First-principles data

r2SCAN+rVV10 with HSE06 band edges run on F-43m ZnS(110) on an I-42d CuAlS2(110) substrate finished: Ev(ZnS) - Ev(CuAlS2) = -0.645 eV, Ec(ZnS) - Ec(CuAlS2) = -0.377 eV
r2SCAN+rVV10 with HSE06 band edges run on P2/c ZnWO4(010) on an Aea2 Si2CN4(100) substrate finished: Ev(ZnWO4) - Ev(Si2CN4) = -1.53 eV, Ec(ZnWO4) - Ec(Si2CN4) = -2.95 eV
r2SCAN+rVV10 with HSE06 band edges run on Fm-3m KF(100) on a P63/m Si3N4(10-10) substrate finished: Ev(KF) - Ev(Si3N4) = -3.81 eV, Ec(KF) - Ec(Si3N4) = -1.20 eV
r2SCAN+rVV10 with HSE06 band edges run on Pnma LaYO3(100) on a P4/nmm ThOTe(001) substrate finished: Ev(LaYO3) - Ev(ThOTe) = -1.25 eV, Ec(LaYO3) - Ec(ThOTe) = 4.56 eV
r2SCAN+rVV10 with HSE06 band edges run on Ibam Ba2ZnSb2(110) on a P-3m1 La2O3(0001) substrate finished: Ev(Ba2ZnSb2) - Ev(La2O3) = 3.28 eV, Ec(Ba2ZnSb2) - Ec(La2O3) = -1.38 eV
r2SCAN+rVV10 with HSE06 band edges run on R-3 ZnGeO3(0001) on a P-3m1 MgAl2C2(0001) substrate finished: Ev(ZnGeO3) - Ev(MgAl2C2) = -3.51 eV, Ec(ZnGeO3) - Ec(MgAl2C2) = -1.57 eV
r2SCAN+rVV10 with HSE06 band edges run on F-43m ZnTe(110) on an Aea2 Si2CN4(100) substrate finished: Ev(ZnTe) - Ev(Si2CN4) = 1.19 eV, Ec(ZnTe) - Ec(Si2CN4) = -2.54 eV
r2SCAN+rVV10 with HSE06 band edges run on P21/m ZrS3(001) on P4/nmm LiOH(001) finished: Ev(ZrS3) - Ev(LiOH) = -0.226 eV, Ec(ZrS3) - Ec(LiOH) = -4.45 eV
r2SCAN+rVV10 with HSE06 band edges run on I-42m Ag2ZnSnS4(001) on an I-4 Cu2ZnSnS4(001) substrate, fit 2 finished: Ev(Ag2ZnSnS4) - Ev(Cu2ZnSnS4) = -0.731 eV, Ec(Ag2ZnSnS4) - Ec(Cu2ZnSnS4) = -0.736 eV
r2SCAN+rVV10 with HSE06 band edges run on I41/a CaZnF4(112) on a Pnma YCuS2(100) substrate, fit 2 finished: Ev(CaZnF4) - Ev(YCuS2) = -4.56 eV, Ec(CaZnF4) - Ec(YCuS2) = 0.614 eV
r2SCAN+rVV10 with HSE06 band edges run on R-3m NaRhO2(0001) on a P63mc ZnO(10-10) substrate finished: Ev(NaRhO2) - Ev(ZnO) = 1.49 eV, Ec(NaRhO2) - Ec(ZnO) = 2.21 eV
r2SCAN+rVV10 with HSE06 band edges run on Pna21 ZnSiN2(100) on Pnma Ca2SiO4(110) finished: Ev(ZnSiN2) - Ev(Ca2SiO4) = 1.47 eV, Ec(ZnSiN2) - Ec(Ca2SiO4) = 0.420 eV
r2SCAN+rVV10 with HSE06 band edges run on Pcca BiGaO3(100) on a P4/ncc Sr3SiO5(110) substrate, fit 2 finished: Ev(BiGaO3) - Ev(Sr3SiO5) = -1.56 eV, Ec(BiGaO3) - Ec(Sr3SiO5) = -4.23 eV
r2SCAN+rVV10 with HSE06 band edges run on Ima2 Ba2In2O5(100) on P-42m AgIn5Se8(001) finished: Ev(Ba2In2O5) - Ev(AgIn5Se8) = 0.402 eV, Ec(Ba2In2O5) - Ec(AgIn5Se8) = 1.40 eV
r2SCAN+rVV10 with HSE06 band edges run on P63/mmc MoS2(0001) on a C2/c Ta2O5(100) substrate finished: Ev(MoS2) - Ev(Ta2O5) = 2.96 eV, Ec(MoS2) - Ec(Ta2O5) = -0.279 eV
r2SCAN+rVV10 with HSE06 band edges run on P4/nmm SnO(001) on Cmcm Ta3N5(110) finished: Ev(SnO) - Ev(Ta3N5) = 1.73 eV, Ec(SnO) - Ec(Ta3N5) = -0.268 eV